DFT results

Sc2O2Se (space group P-3m1, trigonal) / PBEsol / Θ_D (elastic) 545.7 K
ScInW2N6 (space group Pm, monoclinic), -3% biaxial strain in (100), no Poisson relaxation / HSEsol / calculated band-gap energy 2.48 eV
KMg4Sb3 (space group R-3m), +3% biaxial strain in the (0001) plane / PBEsol / calculated smallest direct gap 0.457 eV
NaBaSF (space group P4/nmm, tetragonal) / HSE06 / calculated smallest direct gap 4.357 eV